Simulation summary

Task: estimate the rev-vdW-DF2 result for the reaction RuCl2(CO)3* + Si* → RuCl(CO)3* + SiCl* on the Ru(0001) surface (remark: this method puts whole depositions too far uphill).
Answer: reaction energy for separately adsorbed reactants and products -0.53 eV

Q: What does r2SCAN+rVV10//rev-vdW-DF2 give for the reaction MoO2Cl2* + Si* → MoO2Cl* + SiCl* on the Mo(110) surface (remark: this method puts whole depositions too far uphill)?
A: The reaction energy for separately adsorbed reactants and products is 0.49 eV.